Li6Fe3Sc5S14 in P3m1 by r2SCAN → volume 18.4 Å³/atom
Sc2Te4O11 in C2/c by r2SCAN → shear modulus 40 GPa, Young's modulus 100 GPa
Cs8Te3 in Pm-3m by PBE → net moment 0.00 μB/atom
K2IrAs2 in Amm2 by PBE → net moment 0.00 μB/atom
KMnCrF6 in P4/nmm by PBE → energy of formation -2.63 eV/atom
Li2SrEuF6 in Fm-3m by r2SCAN → largest atomic moment 6.86 μB, magnetisation 0.73 T, lead of parallel spins over the best other order 2 meV per magnetic atom
BaTaSe3 in P6_3/mmc by r2SCAN+rVV10 → density 7.06 g/cm³, energy above competing phases -8 meV/atom, cohesive energy 5.27 eV/atom, states at Fermi level 0.25 per eV per atom
anticotunnite Li2O by DD-r2SCANH → excess of the least direct gap over the band gap by DD-r2SCANH 0.00 eV
BaTe2O6 in Cmcm by r2SCAN → energy of formation -1.68 eV/atom
HfNiBi in F-43m by r2SCAN → net moment 0.00 μB/atom
BaCu2As2 in I4/mmm by r2SCAN → energy of formation -0.61 eV/atom
LiTi3O5 in Cm, compare: mixture by LDA against the same mixture → energy in LDA above the mixture of its competing phases -9 meV per atom